Calculated properties

compound  space group  method  remark  compression modulus [GPa]  lab value
AgCuAl2O4  P-6m2  PBEsol  -  177  -
LuTaN2O  Pmc21  PBEsol  -  171  -
MgLuY  No. 107  PBEsol  -  42  -
Rb3InH6  No. 225  PET-OMat-S (machine-learned potential)  -  20  -
Ba2SrMgO  No. 123  PBEsol  -  30  -
Cs2ZnF5  No. 123  HSE06  -  21  -
GdSc5TeO12  P1  PBEsol  -  164  -
Pb5C3Ge2  No. 119  HSE06  -  64  -
Cs3TaO8  No. 121  PET-OMAD-S (machine-learned potential)  -  30  -
MoAs2  No. 12  PBEsol  -  156  -
In2Al5As4Sb3  R3m  PET-MAD-S 1.6 (machine-learned potential)  -  57  -
MnGaAl2  No. 139  PET-OMat-S (machine-learned potential)  -  108  -
Ta4Ni3  P6/mmm  PET-OMat-S (machine-learned potential)  -  199  -
ScBiO4  No. 65  PBEsol  -  159  -
Sr2Mg2Ag4Al3In  Cm  PBEsol  -  55  -
AgInTe2  No. 160  PBEsol  -  43  AgInTe2 (chalcopyrite, I-42d): bulk modulus = 29.6 GPa
Cr4Zn  No. 87  MACE-MPA-0 (machine-learned potential)  -  136  -
CsTlCu2Cl4  No. 23  PBEsol  -  10  -
Ba2RuRhPb2  No. 115  PBEsol  -  38  -
CuAl  No. 51  r2SCAN  -  131  -
GeSnTeSe  Cm  SevenNet-0 (machine-learned potential)  doubtful: it relaxed to a cell whose proportions differ from the given one's by over 8%  21  -
Li5Pd  No. 189  HSE03  -  26  -
V4AuC2S  P-6m2  PBEsol  -  216  -
LaBiO2S  No. 156  PET-OMAD-S (machine-learned potential)  -  90  -
orthorhombic CaCl2  Pnnm  r2SCAN  -  25  -
HfZrMoRh  No. 216  PBEsol  -  181  -
Ir2CdAl  No. 123  PBEsol  -  209  -
LuScV2O8  No. 119  HISS  -  162  -
SrSc2In3  No. 123  PBEsol  -  54  -
VRuCu2  P4/mmm  HISS  -  210  -
AgAl2O3Br  No. 8  PBEsol  -  70  -
ZrRuPdGa  I-4m2  HSE06  -  187  -